We ran PBE0-D3(BJ) on r2SCAN+rVV10 geometries on the reaction Si-C + NH3 → Si-NH2 + H-C of one molecule with one Si-C bond in Si₂₈B₂₄N₅₄C₈H₁₀ model of amorphous SiBCN with 8 at.% hydrogen (scissile bond of 1.93 Å chosen to give a low-energy transition structure, attacked Si center bearing 3 N and 1 C, departing C bearing 2 B and 2 Si, angled 95°, 112° and 129° from that bond) (remark: the glass is a bond-switching model; this glass's gap and easiest reactions may be those of defects) and found that its calculated gamma-point energy gap of the simulation cell before exposure to the molecule is 4.30 eV, its calculated supercell band gap at Γ with the unreacted molecule nearby is 4.26 eV, its calculated HOMO–LUMO gap of the transition-state cell at Γ is 3.89 eV and its calculated cell bandgap at the Γ point after the reaction is 4.27 eV.